formula	space group	case	observed	functional	remark	result
LiRbH2Br2Cl2	C2	C2 ordering, 22% unlike pairs	-	HSE06 hybrid DFT	-	mass per unit volume 2.524 g/cm³; average nearest-neighbor distance ⟨dNN⟩ 1.925 angstrom; a-axis lattice constant 10.64 angstrom; b-axis lattice constant 8.293 angstrom; c-axis length 10.50 angstrom; conventional unit cell angle β 112.5 deg
HfNi2As2	I4/mmm	-	-	r2SCAN meta-GGA	-	mass per unit volume 10.01 g/cm³; average nearest-neighbor distance ⟨dNN⟩ 2.443 angstrom; a-axis lattice constant 3.632 angstrom; c-axis length 11.22 angstrom; average of the 16 shortest interatomic distances from the Hf site 3.120 angstrom
TmCd3	Pm-3m	-	-	DFT (PBEsol)	-	mass per unit volume 9.025 g/cm³; average nearest-neighbor distance ⟨dNN⟩ 3.205 angstrom; a-axis lattice constant 4.533 angstrom; average of the 12 shortest interatomic distances from the Cd site 3.205 angstrom
MnCdSi	P4/nmm	-	-	r2SCAN meta-GGA	not the ground state	mass per unit volume 6.325 g/cm³; average nearest-neighbor distance ⟨dNN⟩ 2.554 angstrom; a-axis lattice constant 4.053 angstrom; c-axis length 6.246 angstrom; average of the 9 shortest interatomic distances from the Cd site 2.909 angstrom
BaTlO3	Pm-3m	-	-	r2SCAN meta-GGA	-	mass per unit volume 8.174 g/cm³; average nearest-neighbor distance ⟨dNN⟩ 2.325 angstrom; a-axis lattice constant 4.294 angstrom; average of the 6 shortest interatomic distances from the Tl site 2.147 angstrom
Sn8PtNi	C222	-	-	r2SCAN meta-GGA	-	mass per unit volume 8.550 g/cm³; average nearest-neighbor distance ⟨dNN⟩ 2.723 angstrom; a-axis lattice constant 6.365 angstrom; b-axis lattice constant 11.54 angstrom; c-axis length 6.365 angstrom; average of the 8 shortest interatomic distances from the Pt site 2.809 angstrom
C18H12As4	P-1	-	-	r2SCAN+D3(BJ)	-	mass per unit volume 1.965 g/cm³; average nearest-neighbor distance ⟨dNN⟩ 1.211 angstrom; a-axis lattice constant 7.439 angstrom; b-axis lattice constant 7.743 angstrom; c-axis length 8.964 angstrom
Al2Te3	I41md	-	Al2Te3 (phase not stated): density 4.5 g/cm³ (300 K)	DFT (PBEsol)	-	mass per unit volume 4.189 g/cm³; average nearest-neighbor distance ⟨dNN⟩ 2.606 angstrom; a-axis lattice constant 7.670 angstrom; c-axis length 11.77 angstrom; average of the 4 shortest interatomic distances from the Al site 2.641 angstrom
Sc8AsP3S4	R-3m	-	-	r2SCAN meta-GGA	-	mass per unit volume 3.677 g/cm³; average nearest-neighbor distance ⟨dNN⟩ 2.627 angstrom; a-axis lattice constant 7.475 angstrom; c-axis length 18.36 angstrom; average of the 6 shortest interatomic distances from the S site 2.672 angstrom
BiNa2Rb	Cmcm	-	-	DFT (PBEsol)	-	mass per unit volume 3.526 g/cm³; average nearest-neighbor distance ⟨dNN⟩ 3.326 angstrom; a-axis lattice constant 5.404 angstrom; b-axis lattice constant 13.13 angstrom; c-axis length 9.036 angstrom; shortest distance between bismuth and a neighbouring atom 3.206 angstrom
Ga2ZnMgBa	C2	-	-	r2SCAN meta-GGA	-	mass per unit volume 5.136 g/cm³; average nearest-neighbor distance ⟨dNN⟩ 2.812 angstrom; a-axis lattice constant 6.508 angstrom; b-axis lattice constant 19.53 angstrom; c-axis length 6.462 angstrom; conventional unit cell angle β 120.0 deg
Zr3Si5C8	P3m1	-	-	r2SCAN meta-GGA	-	mass per unit volume 4.213 g/cm³; average nearest-neighbor distance ⟨dNN⟩ 1.939 angstrom; a-axis lattice constant 3.261 angstrom; c-axis length 21.83 angstrom; average of the 4 shortest interatomic distances from the Zr site 2.137 angstrom